Task: estimate the MACE-MPA-0 (machine-learned potential) result for Cu2GaFeTe4 (copper gallium iron telluride) (I-4).
Answer: C44 27.75 GPa, VRH Poisson's ratio 0.319, polycrystalline P-wave velocity 3.689 km/s, S-wave velocity of the polycrystalline material 1.903 km/s and elastic Debye temperature θ_D 209.7 K

Q: What does r²SCAN+rVV10 give for MgHfAu2 intermetallic (Fm-3m)?
A: The DOS within ~0.2 eV of E_F is 0.460 states/eV per atom and the average v_F is 7.008 10⁵ m/s.

Task: estimate the MS0 result for ordered Sn0.5Ge0.5 (R-3m) (0.5 GPa).
Answer: theoretical E_gap 0.0 eV

Task: estimate the OFR2 result for tantalum disulfide (TaS2) (R-3m) (ε_biax = -2.4% in the (0001) plane, all other strains zero).
Answer: DOS within ~0.2 eV of E_F 0.458 states/eV per atom and average v_F 5.562 10⁵ m/s

Task: estimate the PBEsol result for LaPtIn3 intermetallic (I4mm).
Answer: V/N 24 Å3/atom

Q: What does LDA give for ScZrNi2 (P4/mmm)?
A: The V/N is 15 Å3/atom.

Q: What does PBEsol give for GaAlSrB2O7 (R3) (ε_biax = +3% in the (0001) plane, all other strains zero)?
A: The theoretical E_gap is 4.1 eV.

Q: What does r²SCAN give for Cd3ZnSe3Te (Cm) (-0.75% uniaxial strain along [100])?
A: The V/N is 29 Å3/atom.

Q: What does PBEsol give for MgZr2Si (P4/mmm) (remark: without LO-TO splitting)?
A: The highest-frequency Γ mode without LO–TO splitting is 330 cm-1.

Task: estimate the WC result for NbCoPb intermetallic (F-43m).
Answer: theoretical E_gap 1.0 eV

Task: estimate the SG4 result for In3BP4 (Amm2).
Answer: formation energy 0.1 eV/atom

Q: What does GW (G0W0@r²SCAN) give for montroydite (mercuric oxide) (Pnma) ((001) in-plane biaxial strain of -1%)?
A: The theoretical E_gap is 2.7 eV.
Experimentally, unstrained HgO (Pnma) has a band gap of 2.2 eV.

Task: estimate the r²SCAN result for Hf3Pd2Zn intermetallic (P4mm).
Answer: V/N 18 Å3/atom

Task: estimate the HSE06 result for PbMgSSe (R3m).
Answer: theoretical minimum direct energy gap 1.742 eV

Q: What does optB88-vdW give for Ta2PtPd (Cmmm)?
A: The V/N is 16 Å3/atom.

Task: estimate the MS-PBEl result for SrGaAlTe4 (strontium gallium aluminum telluride) (P4/nbm).
Answer: V/N 35 Å3/atom

Task: estimate the r²SCAN result for NbIrCo (P63/mmc) (+2.4% uniaxial strain along [11-20]).
Answer: average lateral strain -0.666 %

Q: What does MGGAC give for GdGa3O6 (R3) (+2.4% uniaxial strain along [0001], other dimensions held)?
A: The net spin moment is 0.7 μB/atom.

Q: What does r²SCAN give for K2NiF4-type dicalcium silicate (I4/mmm) (+2.4% uniaxial strain parallel to [110])?
A: The lowest optical-branch frequency at the BZ center (negative for an imaginary mode) is 182.4 cm-1, the mean clamped-ion dielectric constant is 3.497 and the isotropically averaged refractive index n(λ → ∞) is 1.870.
In experiments on unstrained Ca2SiO4 (β (larnite), P21/c), the refractive index is 1.715 (at 589 nm).

Task: estimate the PET-MAD-S 1.6 (machine-learned potential) result for TaNb2Mo intermetallic (Immm).
Answer: formation energy -0.1 eV/atom

Task: estimate the evGW0@r²SCAN result for Ga2Na2O2SSe (Pm).
Answer: theoretical minimum direct energy gap 4.595 eV

Q: What does WC give for Sr4Se2BrCl3 (Cm) (remark: doubtful: it includes the strain energy of another functional's geometry)?
A: The formation energy is -2.3 eV/atom.

Task: estimate the AM05 result for Ba3FeBi2O9 (barium iron bismuth oxide) (P-3m1).
Answer: DOS within ~0.4 eV of E_F 0.148 states/eV per atom, spin polarization near the Fermi level 8.14 % and maximum local spin moment 3.532 μ_B

Task: estimate the vdW-DF-C09 result for barium antimonate (BaSb2O6) (P4/mmm) ((001) in-plane biaxial strain of +2%).
Answer: DOS within ~0.2 eV of E_F 0.339 states/eV per atom, strain-induced change in total energy 9.331 meV/atom and average in-plane stress (tensile positive) 4.739 GPa